Simulation summary

1. amorphous carbon-doped silicon oxide (SiCOH) with a methyl/Si molar ratio of two thirds (represented by Si₂₇C₁₈O₄₅H₅₄), reaction Si-O + HBr → Si-Br + H-O of one molecule with one Si-O bond, in the reaction product, for a 1.62 Å bond chosen as representative, where the Si under attack was bound to 3 O and 1 C and the departing O to 2 Si at 150° to the bond: r2SCAN+rVV10 (remark: the glass is a bond-switching model) Bader charge of the attacked Si 3.02 e, Bader charge of the leaving O -1.47 e, Bader charge of the molecule's Br -0.70 e, Bader charge of the transferred H 0.65 e
2. hydrogenated amorphous silicon carbonitride (a-SiCN:H, 39 at.% H, Si36N22C28H54 cell), reaction Si-C + NH3 → Si-NH2 + H-C of one molecule with one Si-C bond, at one 1.96 Å bond picked for a low transition state, with the attacked Si bonded to 1 N and 3 C, and the leaving C to 1 H and 3 Si at angles of 102°, 111° and 121° to the bond, before the molecule comes: r2SCAN+rVV10 (remark: the glass is a bond-switching model) Bader charge of the attacked Si 2.80 e, Bader charge of the leaving C -2.02 e
3. hydrogenated amorphous silicon carbide (SiC:H) with 42% H (modelled as Si40C44H60), reaction Si-H + HCl → Si-Cl + H2 of one molecule with one Si-H bond, at one 1.49 Å bond picked for a low transition state and for a low product, with the attacked Si bonded to 1 H and 3 C, and the leaving H to 1 Si, in the product: r2SCAN+rVV10 (remark: the glass is a bond-switching model) Bader charge of the attacked Si 2.79 e, Bader charge of the molecule's Cl -0.78 e
4. ordinary-density a-SiO2 constructed with a bond-switching algorithm, reaction Si-O + HF → Si-F + H-O of one molecule with one Si-O bond, at the TS for cleavage of one typical Si–O bond (length 1.63 Å, Si–O–Si angle 130°, Si center bound to 4 O, departing O to 2 Si): r2SCAN+rVV10 (remark: the glass is a bond-switching model) Bader charge of the attacked Si 3.27 e, Bader charge of the leaving O -1.56 e, Bader charge of the molecule's F -0.79 e, Bader charge of the transferred H 0.70 e
5. fluorosilicate glass (SiOF) with 7% F (modelled as Si36F8O68), reaction Si-O + H2O → Si-OH + H-O of one molecule with one Si-O bond, at one 1.62 Å bond picked as typical, with the attacked Si bonded to 4 O, and the leaving O to 2 Si at an angle of 150° to the bond, at the transition state: r2SCAN+rVV10 (remark: the glass is a bond-switching model) Bader charge of the attacked Si 3.27 e, Bader charge of the leaving O -1.53 e, Bader charge of the molecule's O -1.40 e, Bader charge of the transferred H 0.66 e
6. hydrogenated amorphous silicon nitride (SiN:H) with 20% H (modelled as Si44N62H26), reaction Si-N + H2S → Si-SH + H-N of one molecule with one Si-N bond, at one 1.77 Å bond picked as typical, with the attacked Si bonded to 1 H and 3 N, and the leaving N to 3 Si at angles of 106° and 126° to the bond, in the product: r2SCAN+rVV10 (remark: the glass is a bond-switching model; other bonds change too) Bader charge of the attacked Si 2.88 e, Bader charge of the leaving N -2.00 e, Bader charge of the molecule's S -0.54 e, Bader charge of the transferred H 0.46 e
7. OH-containing amorphous SiO2 (OH/Si molar ratio 1/6, cell composition Si36O75H6), reaction Si-O + H2O → Si-OH + H-O of one molecule with one Si-O bond, single site picked for low TS energy, d(Si–O) = 1.63 Å, attacked Si coordination 4 O, leaving O coordination 2 Si, ∠Si–O–Si = 138°, results for the product: r2SCAN+rVV10 (remark: the glass is a bond-switching model) Bader charge of the attacked Si 3.26 e, Bader charge of the leaving O -1.52 e, Bader charge of the molecule's O -1.45 e, Bader charge of the transferred H 0.69 e
8. low-k organosilicate glass (SiCOH) with a 1:1 CH3:Si ratio (Si22C22O33H66 supercell), reaction Si-O + HCl → Si-Cl + H-O of one molecule with one Si-O bond, at one 1.63 Å bond picked as typical, with the attacked Si bonded to 3 O and 1 C, and the leaving O to 2 Si at an angle of 145° to the bond, before the molecule comes: r2SCAN+rVV10 (remark: the glass is a bond-switching model) Bader charge of the attacked Si 3.16 e, Bader charge of the leaving O -1.64 e